First-principles data

PtPdNi2Si4 [Pm] was studied in PBEsol, where its cell length a equals 5.347 angstrom, its lattice parameter b equals 3.418 angstrom, its c equals 5.800 angstrom, its density equals 8.320 g/cc, its average nearest-neighbor distance equals 2.321 angstrom and its β (conventional cell) equals 90.05 degrees.
The (110) surface plane of FeCoNi [I4mm] (8.7 Å slab) was studied in PBEsol, where its density of states within about 0.2 eV of the Fermi energy equals 1.143 states/eV per atom, its near-EF spin polarization equals -65.33 % and its maximum atom-resolved spin moment equals 2.890 μ_B.
PdSeS [Pca21] was studied in rev-vdW-DF2, where its incompressibility equals 46 GPa.
A 2D sheet of NbWS2Se2 [Cm] (1 layer thick) was studied in LDA (remark: doubtful: it includes the strain energy of another functional's geometry), where its E_f equals -0.8 eV per atom.
The (11-20) surface plane of alpha-lithium metagallate [R-3m] (4.4 Å slab) was studied in HSE06@PBE, where its IP equals 6.8 eV.
Within PBEsol, a neutral Nb-on-Sr antisite defect (site 1 of 2) in Sr3Nb2TiO9 [P-3m1] (30-atom supercell, elemental reference states) is found to have a formation energy of 6.4 eV.
Neutral interstitial N in indium mononitride (36-atom cell, N-rich growth conditions) was studied in PBE, where its formation energy equals 3.4 eV.
Within PBEsol, Sn substituting for As in Y2AsBr3 [P4/mmm] (1 in 4) is found to have a cell length a of 5.750 angstrom, a c of 5.495 angstrom, a mean dopant-site bond length (CN = 4) of 3.060 angstrom and a lattice volume change on a per-atom basis of 2.352 %.
Vanadium substituting for Mn in Li2MgMn3O8 [R-3m] (1/6 substitution) was studied in HSE06 (remark: doubtful), where its theoretical maximum gap around the Fermi energy equals 2.094 eV.
ScSbSe2Te [R3m] was studied in PBE+D3(BJ), where its direction-averaged hole mass mh (harmonic mean) equals 0.554 m_e, its G_VRH equals 26.47 GPa, its modulus of elasticity (Hill average) equals 65.30 GPa, its elastic tensor component C11 equals 85.76 GPa and its elastic tensor component C12 equals 24.17 GPa.
Within r2SCAN+rVV10, SnMoS4 [Pmmn] (remark: doubtful: it includes the strain energy of another functional's geometry) is found to have an E_f of -0.5 eV per atom.
ordered Sn0.5Si0.25Ge0.25O2 [P1] was studied in PBE (remark: doubtful), where its direction-averaged hole mass mh (harmonic mean) equals 4.687 m_e.
The (110) surface of B2 CoAl [Pm-3m] (10.1 Å film) was studied in LDA, where its density of states within about 0.2 eV of the Fermi energy equals 0.620 states/eV per atom.
zinc telluride was studied in r2SCAN, where its incompressibility equals 50 GPa. In the lab, it shows a bulk modulus of 51 GPa (zincblende).
Fe substituting for Co in CoNiCu2 [I-4m2] (20% Fe substitution) was studied in PBEsol, where its cell length a equals 3.537 angstrom, its c equals 6.973 angstrom, its mean dopant-site bond length (CN = 12) equals 2.494 angstrom and its lattice volume change on a per-atom basis equals 0.508 %.
Zn substituting for Si (next to 1 Mo, 5 Si and 4 W) in W2MoSi6 [Immm] (1/18 substitution) was studied in PET-OMat-S (machine-learned potential), where its energy of substitution equals 1.1 eV.
Within PBEsol, a neutral vacancy on the Au sublattice in Au2Ag [P-3m1] (periodic cell with 27 atoms) (remark: doubtful) is found to have a density of states within about 0.4 eV of the Fermi energy of 0.334 states/eV per atom.
ordered In0.2Ga0.4Al0.4As0.2P0.8 [Cm] was studied in GFN1-xTB (tight binding), where its G_VRH equals 34.68 GPa, its modulus of elasticity (Hill average) equals 89.19 GPa, its highest phonon frequency at q = 0 for the cell used in the calculation equals 412.2 cm-1, its polycrystalline Poisson's ratio ν (Hill average) equals 0.286, its HV (empirical estimate) equals 5.236 GPa and its polycrystalline longitudinal elastic wave velocity vl equals 5.575 km s⁻¹.
The (10-10) surface plane of YSc2N3 [P-3m1] (11.2 Å slab) was studied in AM05, where its WF equals 3.0 eV.
Hf3S3TeSe2 [C2/m] was studied in PET-OMAD-S (machine-learned potential) (remark: doubtful: it includes the strain energy of another functional's geometry), where its ΔE_mix vs. P-3m1 HfSSe and P-3m1 HfSTe equals 1.436 meV per atom.
InAlO3 [Imma] was studied in LAK (remark: doubtful: it includes the strain energy of another functional's geometry), where its E_f equals -2.6 eV per atom.
Within RPBE, the (100) surface plane of VIrO4 [Cmmm] (6.3 Å slab) (remark: doubtful: it includes the strain energy of another functional's geometry) is found to have a surface energy of 0.6 J/m^2.
Within LDA, Ti2GeO6 [C2] (remark: doubtful: it includes the strain energy of another functional's geometry) is found to have an E_f of -2.8 eV per atom.
GeSb2STe3 [R3m] was studied in LDA (VWN) (remark: doubtful: the gap is so narrow that the bands may be inverted), where its direction-averaged hole mass mh (harmonic mean) equals 0.092 m_e.